When zinc replacing palladium (next to 2 Ga, 2 In and 7 Pd) in Pd-In-Ga compound Pd8InGa2 (space group Immm, #71) (1 out of 24) is calculated with r²SCAN, the energy of substitution is -0.35 eV. When niobium replacing titanium (next to 8 Pt, 2 Ta and 2 Ti) in Ti-Ta-Pt compound Ti2TaPt3 (space group Imma, #74) (1 out of 12) is calculated with r²SCAN, the energy of substitution is 0.53 eV.